crystal; space group; system; functional; defect formation energy [eV]
HfZrO4; P21; neutral Hf vacancy, Hf-rich; DFT (r2SCAN); 15.67
Sc2GeO5; C2/c; neutral O vacancy, site 8f at 0.03 0.31 0.55, O-rich; DFT (r2SCAN); 4.20